Calculated properties

- CuHg2GaSe4 (Aem2): PET-OMat-S (machine-learned potential) formation energy -0.33 eV/atom
- AgTaO3 (C2/m): DFT (r2SCAN) hole mass (harmonic mean over directions) 1.374 m_e